With PBE, we obtain for Zr2Ir2Pt4B [I4/mmm] a formation energy per atom of -0.80 eV atom⁻¹.

Calculations on LaRu₂P₂ [I4/mmm] with PBE yield a net spin moment of 0.00 Bohr magnetons per atom.

Calculations on Mn₂F₅ [C2] with r2SCAN+U fit to orders yield a magnon band width W_mag (fit to spin configurations) of 72 meV, a Weiss temperature θ from a fit to spin-configuration energies of 227 K, a magnon velocity from energy mapping of 4.1 km s⁻¹ and a mean-field T_N from exchange constants fitted to magnetic orderings of 314 K. As measured, Mn2F5 (phase not stated) has a Curie-Weiss temperature of -45 K (magnetic susceptibility).

Calculations on alpha-NaFeO2-type SrHfN₂ with HSE06 yield a computed direct gap E_g^dir of 1.84 eV, a density of 8.58 g/cm³ and a formation energy with respect to competing phases of 11 meV atom⁻¹.

Calculations on ScRhAl [P6̄2m] with r2SCAN yield a formation energy per atom of -0.93 eV atom⁻¹.

Calculations on Li2(BF4)F [P-42m] with PBE yield a formation energy per atom of -2.94 eV atom⁻¹.

Calculations on BeWCl₅ [C2/m] with r2SCAN+U+rVV10 yield a computed direct gap E_g^dir of 4.07 eV.

With PBE, we obtain for LiCoAl₂ [P4₂/mnm] a density of 3.27 g/cm³, an E_coh per atom of 3.64 eV atom⁻¹ and a DOS at E_F of 0.59 per eV per atom.

With r2SCAN, we obtain for Li₅O(BO₃) [P1] a mean atomic volume of 9.0 A^3/atom.

Calculations on ScHf₂V₂F₁₅ [R3c] with r2SCAN+U yield a mean atomic volume of 15.9 A^3/atom.

With PBE, we obtain for LaTaSiO₆ [P1̄] (ISPIN = 1) a density of 6.08 g/cm³ and an E_coh per atom of 7.03 eV atom⁻¹.

With r2SCAN, we obtain for LiAgCl₄ [C2/m] a net spin moment of 0.00 Bohr magnetons per atom.

Calculations on Cr₄MnCoC₂ [Pmn2₁] with PBE yield a net spin moment of 0.00 Bohr magnetons per atom.

With r2SCAN, we obtain for GdVWO6 [P21] (element: Li) a computed E_g after Li filling of 0.64 eV.

With r2SCAN, we obtain for HfOS [R3̄m] a computed bandgap energy of 2.78 eV.

Calculations on K₂Hg₃Se₄ [C222] with HSE06 yield a formation energy per atom of -0.60 eV atom⁻¹.

With HSEsol, we obtain for SrAg₂GeSe₄ [I222] a computed direct gap E_g^dir of 0.73 eV, a density of 5.77 g/cm³ and a formation energy with respect to competing phases of -9 meV atom⁻¹.

With r2SCAN, we obtain for ScFe₃C₂ [P6/mmm] a formation energy per atom of 0.03 eV atom⁻¹.

With r2SCAN, we obtain for Na₂NiTiO₄ [P2/c] (element: Na) a mean binding energy of sodium in the compound of 3.33 eV atom⁻¹, an average voltage for full Na extraction of 3.33 V, a (V_filled − V_empty)/V_empty for Na insertion of 27.4 %, a decomposition energy after full sodium extraction (negative if stable) of 166 meV atom⁻¹ and a theoretical specific energy as a cathode material for sodium batteries of 826 Wh/kg.

With PBE, we obtain for NiCr₂O₇ [P2₁] a highest magnetic moment on any atom of 1.42 μB, a μ_0M of 0.00 T and a magnetic energy difference ΔE = E_other − E_FM (lowest-energy other order) of -13 meV per magnetic atom.

With r2SCAN, we obtain for LiCuSi [Immm] a density of 4.24 g/cm³, a formation energy with respect to competing phases of 109 meV atom⁻¹, an E_coh per atom of 3.50 eV atom⁻¹ and a DOS at E_F of 0.21 per eV per atom.

Calculations on A15 Mo₃Al [Pm3̄n] with r2SCAN yield a mean atomic volume of 15.1 A^3/atom.

Calculations on CuBr [P6₃/mmc] with r2SCAN+D4 yield a density of 5.52 g/cm³ and a formation energy with respect to competing phases of 92 meV atom⁻¹. Experimentally, CuBr (F-43m) has a density of 5.1 g/cm³.

Calculations on Be₄PO₂N₃ [Cmc2₁] with r2SCAN yield a density of 3.15 g/cm³, a formation energy with respect to competing phases of 13 meV atom⁻¹ and an E_coh per atom of 5.74 eV atom⁻¹.

With r2SCAN+rVV10, we obtain for K₃CdTl₁₂ [Fm3̄] a mean atomic volume of 31.8 A^3/atom.

Calculations on RbBa₂CuC₆ [P6̄m2] with HSE06 yield a computed bandgap energy of 3.47 eV.

Calculations on IrPtAl2 [Fm-3m] with r2SCAN yield a formation energy per atom of -0.93 eV atom⁻¹.

Calculations on Cs₂AlF₅ [P4/mmm] with PBE0 yield a computed bandgap energy of 8.41 eV.

Calculations on AlCrO3 [R3c] with r2SCAN yield a mean atomic volume of 9.1 A^3/atom.

Calculations on HgCd₃Se₂I₄ [Pm] with HSE06 yield a net spin moment of 0.00 Bohr magnetons per atom.

With r2SCAN, we obtain for Gd₃Al₂CN₃ [R3m] a mean atomic volume of 14.0 A^3/atom.

Calculations on Cs₂LuAgC₆ [Imm2] with r2SCAN yield a mean atomic volume of 31.2 A^3/atom.